Computed values

Within hybrid DFT (HSE06), cubic SrZrO3 (Pm-3m) is found to have a theoretical band gap of 4.70 eV.
NiRu₃ (P6̄m2, #187) ((0001) plane strained biaxially by +3%) was studied in DFT (PBE), where its unit-cell edge length a equals 2.778 Å, its c-axis length equals 8.230 Å, its ρ equals 10.93 g cm⁻³, its avg. NN distance rNN equals 2.600 Å, its minimum first-shell distance around Ni equals 2.591 Å and its distance from Ni to its farthest first-shell neighbor equals 2.778 Å.
Within DFT (PBEsol), NiSi₂ (Fm3̄m, #225) is found to have an enthalpy of formation of -0.45 eV/atom. When it is measured, the formation enthalpy is -0.299 eV/atom (298 K).
K4BeAs2 (R-3m) was studied in DFT (PBEsol) (remark: without LO-TO splitting), where its maximum zone-center phonon frequency (no LO-TO splitting) equals 778 cm^-1.